DFT results

Calculations on rhombohedral HgAlSbTe in R3m, rhombohedral with r2SCAN+rVV10 yield a formation enthalpy of -0.22 eV/atom.
With r2SCAN+rVV10, we obtain for trigonal Sc3N2S in P-3m1, trigonal a formation enthalpy of -2.20 eV/atom.
Calculations on SrYAgS3 in C2/m with AMSET (on HSE06's bands) yield a photodiode electron mobility μ_n of 37.7 cm²/(V s) and a photodiode hole mobility μ_h of 17.2 cm²/(V s).
With r2SCAN+rVV10, we obtain for rhombohedral CdGa4Bi4S in R3m, rhombohedral (remark: with spin-orbit coupling) a ΔE vs. competing phases of 44 meV/atom.